Calculated properties

SiO2 on the polar faces of 4H-SiC, C atom (bonded to 4 Si at 1.85 to 1.88 Å; 4.0 Å into the 4H-SiC from the interface at the Si face (0001) of 4H-SiC) in a stack / HSE (remark: one small model of the interface) / q_IAO(C) in the ground state -1.09 e